DFT results

r²SCAN run on AlTi₂O₅ in Cmcm finished: enthalpy of formation = -3.25 eV per atom
GGA-PBEsol run on Nb2GaSb3 in P-4m2 finished: enthalpy of formation = -0.32 eV per atom
r²SCAN run on Sb(SO₄)Cl in P2₁/m finished: enthalpy of formation = -1.30 eV per atom
GGA-PBEsol run on MoCrB in Fmmm finished: enthalpy of formation = -0.29 eV per atom
r²SCAN run on PbCl2-type ThS₂ finished: enthalpy of formation = -2.30 eV per atom; vs measured: formation enthalpy = -626.3 kJ/mol (298 K)
r2SCAN+rVV10 run on Cd₂AsI in I4̄2d finished: enthalpy of formation = -0.35 eV per atom
r2SCAN+rVV10 run on Cs₂ZrSnTe₄ in P2/c finished: enthalpy of formation = -1.01 eV per atom
r²SCAN run on LiCeRh₂P₂ in P3̄m1 finished: enthalpy of formation = -1.14 eV per atom
r2SCAN+rVV10 run on Lu₂ZrSb₂ in P4/nmm finished: enthalpy of formation = -1.00 eV per atom
vdW-DF-cx run on Sc₂OSI₂ in P2₁/m finished: enthalpy of formation = -2.13 eV per atom
GGA-PBEsol run on LuRh₃ in Pm3̄m finished: enthalpy of formation = -0.51 eV per atom
r²SCAN run on Ag₂PdO₂ in Immm finished: enthalpy of formation = -0.31 eV per atom
r²SCAN run on ZrTiC₂ in R3̄m finished: enthalpy of formation = -0.93 eV per atom
r²SCAN run on Sc₃Ir₃SnP₂ in P6̄m2 finished: enthalpy of formation = -0.90 eV per atom
r²SCAN run on KAg₆BiO₈ in Pm3̄ finished: enthalpy of formation = -0.50 eV per atom
r²SCAN run on Li₂CaMgCl₆ in C2/c finished: enthalpy of formation = -2.28 eV per atom
r2SCAN+rVV10 run on KB₂F₇ in C2 finished: enthalpy of formation = -3.15 eV per atom
r²SCAN run on Sr2AuSi3 in Fmmm finished: enthalpy of formation = -0.69 eV per atom
r²SCAN run on Li₅NCl₂ in P6̄m2 finished: enthalpy of formation = -1.24 eV per atom
r2SCAN+rVV10 run on TaPt in P4/mmm finished: enthalpy of formation = -0.50 eV per atom
r2SCAN+rVV10 run on Rb₂IrTlH₆ in Fm3̄m finished: enthalpy of formation = -0.31 eV per atom
r²SCAN run on Li₂LaSiN₃ in C2/m finished: enthalpy of formation = -1.14 eV per atom
HSE06+D3 run on KLiTe in Pnma finished: enthalpy of formation = -1.25 eV per atom
r²SCAN run on Na2O in Fm-3m finished: enthalpy of formation = -1.36 eV per atom; vs measured: formation enthalpy = -414.8 kJ/mol, or -1.433 eV/atom (298 K)
r²SCAN run on Rb2Tl2I5Br3 in P4mm finished: enthalpy of formation = -0.94 eV per atom
r2SCAN+rVV10 run on MgP2O6 in C2/c finished: enthalpy of formation = -2.63 eV per atom
r²SCAN run on SmIr₃B₂ in P6/mmm finished: enthalpy of formation = -0.74 eV per atom
r2SCAN+rVV10 run on Y3ThIrBr5 in Cm finished: enthalpy of formation = -1.66 eV per atom
r²SCAN run on PtCuAl₂ in Fm3̄m finished: enthalpy of formation = -0.69 eV per atom
r²SCAN run on LiMg₂Si in F4̄3m finished: enthalpy of formation = 0.00 eV per atom
r²SCAN run on K₂ZrO₃ in Cmcm finished: enthalpy of formation = -2.68 eV per atom
HSE run on K₂NaP in Cmcm finished: enthalpy of formation = -0.26 eV per atom